Formula	System	Theory	Result
the product complex of the gas-phase ligand exchange NbH3Cl2 + SiH4 → NbH4Cl + SiH3Cl	singlet	ωB97X-D3(BJ)	interatomic distance R(Nb-Cl) for the bond cleaved during the reaction 4.25 angstrom; Mayer bond order for the niobium–chlorine bond that undergoes cleavage in the reaction 0.04; interatomic distance R(Si-H) for the bond cleaved during the reaction 3.35 angstrom; Mayer bond order for the silicon–hydrogen bond that undergoes cleavage in the reaction 0.00; Nb–H distance (bond formed in the reaction) 1.73 angstrom; MBO of the Nb–H bond that forms in the reaction 0.93
reactant-side complex (gas-phase protolysis, Nb(OH)Cl₄ + H₂O → Nb(OH)₂Cl₃ + HCl)	singlet	ωB97X-D3(BJ)	interatomic distance R(Nb-Cl) for the bond cleaved during the reaction 2.33 angstrom; Mayer bond order for the niobium–chlorine bond that undergoes cleavage in the reaction 1.04; interatomic distance R(H-O) for the bond cleaved during the reaction 0.97 angstrom; Mayer bond order for the hydrogen–oxygen bond that undergoes cleavage in the reaction 0.94; Nb–O distance (bond formed in the reaction) 2.31 angstrom; MBO of the Nb–O bond that forms in the reaction 0.37
pre-reaction complex of the gas-phase protolysis Nb(CH$_{3}$O)$_{2}$Cl$_{3}$ + CH$_{3}$OH → Nb(CH$_{3}$O)$_{3}$Cl$_{2}$ + HCl	spin singlet	ωB97X-D3(BJ)	interatomic distance R(Nb-Cl) for the bond cleaved during the reaction 2.41 angstrom; Mayer bond order for the niobium–chlorine bond that undergoes cleavage in the reaction 0.90; interatomic distance R(H-O) for the bond cleaved during the reaction 0.97 angstrom; Mayer bond order for the hydrogen–oxygen bond that undergoes cleavage in the reaction 0.92; Nb–O distance (bond formed in the reaction) 2.31 angstrom; MBO of the Nb–O bond that forms in the reaction 0.32